EuCuF6 in R-3
functional: HSE06 hybrid DFT
calculated band gap: 3.87 eV

cubic Cu5Zn8 in I-43m
functional: r2SCAN meta-GGA
calculated band gap: 0.00 eV
observed: band gap = 0 eV (metallic, no gap)

monoclinic TlGaGeF6 in C2
functional: HSE06 hybrid DFT
calculated band gap: 5.62 eV

Y4Se7S in P1
functional: HSE06 hybrid DFT
calculated band gap: 0.43 eV